| Formula | System | Method | Remark | Result |
|---|---|---|---|---|
| reaction RuF* → Ru* + F* on Ru(0001) precovered with 9.8 NH per nm² | lateral cell area: 1.02 nm² | rev-vdW-DF2 | this method missed its lab check on clean surfaces' barriers; the barrier may be too high, as the path starts above the reactants' lowest state | activation barrier from the adsorbed reactant 1.53 eV; energy of the transition state less that on the clean surface, both relative to the gas 1.36 eV |
| elementary step CH3C(CH2)(CH3)N* + * → CH3C(CH3)N* + CH2* on Mo(111) | - | RPBE//rev-vdW-DF2 | - | activation barrier from the adsorbed reactant 0.56 eV |